Computed values

Calculations on YTaO4 (yttrium tantalate) (No. 4) with DFT (PBE) yield a me* of 1.56 m0.